DFT results

Crystal	Symmetry	System	Functional	Result
Fe5Si3	P63/mcm	-1% biaxial strain in the (0001) plane	CHGNet 0.3.0 (machine-learned potential)	E(ε) − E(0) 1.716 meV per atom; half-trace of the in-plane stress tensor (compression negative) -2.166 GPa
copper silver selenide	Cmcm, no. 63	shear strain of +3.6% between the [001] and [100] directions	PBEsol+U	E(ε) − E(0) 0.944 meV per atom; shearing stress (τ) 0.441 GPa
MnFe2Pd4Ni5	Pmm2	-2% biaxial strain in the (001) plane	PET-OMat-S (machine-learned potential)	E(ε) − E(0) 7.014 meV per atom; half-trace of the in-plane stress tensor (compression negative) -4.374 GPa
Ta2NbTi2C5	R3m, no. 160	-1% uniaxial deformation along [1-100]	PET-OMat-S (machine-learned potential)	E(ε) − E(0) 1.425 meV per atom; axial stress under uniaxial loading (tensile positive) -4.224 GPa
ZnHgTe2	R3m	-1% biaxial strain in the (0001) plane	Stillinger-Weber (force field)	E(ε) − E(0) 1.650 meV per atom; half-trace of the in-plane stress tensor (compression negative) -0.848 GPa
ordered In0.75Ga0.25N	P3m1, no. 156	(0001) plane strained biaxially by +0.5%	PET-OMat-S (machine-learned potential)	E(ε) − E(0) 0.576 meV per atom; half-trace of the in-plane stress tensor (compression negative) 1.222 GPa
cubic perovskite cesium magnesium fluoride	-	+3% strain along [111], no Poisson relaxation	PBEsol	E(ε) − E(0) 4.636 meV per atom; axial stress under uniaxial loading (tensile positive) 3.810 GPa
GaB5N5P	P3m1	+2.4% biaxial strain in the (0001) plane	PBE	E(ε) − E(0) 15.55 meV per atom; half-trace of the in-plane stress tensor (compression negative) 13.18 GPa
BST50	Fm-3m, no. 225	under biaxial strain of +1.5% in the (001) plane, other dimensions fixed	PBEsol	E(ε) − E(0) 6.681 meV per atom; half-trace of the in-plane stress tensor (compression negative) 6.017 GPa
AgNi4Pt2Fe5	Pmm2, no. 25	shear strain of +1.5% between the [010] and [001] directions	MACE-MPA-0 (machine-learned potential)	E(ε) − E(0) 1.000 meV per atom; shearing stress (τ) 1.665 GPa
Al4InP2As3	R3m, no. 160	-1% uniaxial deformation along [0001]	GFN1-xTB (tight binding)	E(ε) − E(0) 0.641 meV per atom; axial stress under uniaxial loading (tensile positive) -0.951 GPa
Au2Sc3CsTe6	C2/m, no. 12	+0.75% uniaxial deformation along [010]	SevenNet-0 (machine-learned potential)	E(ε) − E(0) 0.183 meV per atom; axial stress under uniaxial loading (tensile positive) 0.246 GPa